First-principles data

Calculations on La8RhAu5 (I-4) with r2SCAN meta-GGA yield an average QTAIM atomic volume of La of 24.7 Å^3, an average QTAIM atomic volume of Rh of 30.8 Å^3 and an average QTAIM atomic volume of Au of 35.4 Å^3.

With r2SCAN+U, we obtain for Fe2InO4 (C2/m) an average QTAIM atomic volume of Fe of 9.6 Å^3, an average QTAIM atomic volume of In of 12.0 Å^3 and an average QTAIM atomic volume of O of 13.3 Å^3.

With r2SCAN+rVV10, we obtain for La₃CoBi (Pm3̄m, No. 221) an average QTAIM atomic volume of La of 26.1 Å^3, an average QTAIM atomic volume of Co of 19.5 Å^3 and an average QTAIM atomic volume of Bi of 49.5 Å^3.

With r2SCAN+rVV10, we obtain for Ba₆Pt₂AsI₃ (C2/m, No. 12) an average QTAIM atomic volume of Ba of 29.9 Å^3, an average QTAIM atomic volume of Pt of 43.0 Å^3, an average QTAIM atomic volume of As of 45.6 Å^3 and an average QTAIM atomic volume of I of 53.0 Å^3.

Calculations on K₄YNp₃O₁₂ (C2/m, No. 12) with r2SCAN+U yield an average QTAIM atomic volume of K of 18.2 Å^3, an average QTAIM atomic volume of Y of 12.6 Å^3, an average QTAIM atomic volume of Np of 14.2 Å^3 and an average QTAIM atomic volume of O of 15.2 Å^3.

With r2SCAN meta-GGA, we obtain for CaNiCu₂Ga₄ (R3̄m, No. 166) an average QTAIM atomic volume of Ca of 15.0 Å^3, an average QTAIM atomic volume of Ni of 12.6 Å^3, an average QTAIM atomic volume of Cu of 15.0 Å^3 and an average QTAIM atomic volume of Ga of 18.2 Å^3.

With r2SCAN+rVV10, we obtain for TlReCl6 (R-3) an average QTAIM atomic volume of Tl of 29.4 Å^3, an average QTAIM atomic volume of Re of 12.3 Å^3 and an average QTAIM atomic volume of Cl of 26.0 Å^3.

With r2SCAN meta-GGA, we obtain for SrAg₆Ga₂ (P4/mmm, No. 123) an average QTAIM atomic volume of Sr of 19.4 Å^3, an average QTAIM atomic volume of Ag of 19.6 Å^3 and an average QTAIM atomic volume of Ga of 20.3 Å^3.